[r2SCAN+U] double perovskite Ca2FeSbO6, at T = 600 K: lattice thermal conductivity = 3.3 W/(m K), isotopically pure lattice thermal conductivity = 3.3 W/(m K), lattice thermal conductivity in 100 nm grains = 2.8 W/(m K), lattice thermal diffusivity = 1.0 mm²/s, isochoric heat capacity = 3.31 MJ/(m³ K), heat capacity weighted anharmonic linewidth percent of frequency = 4.7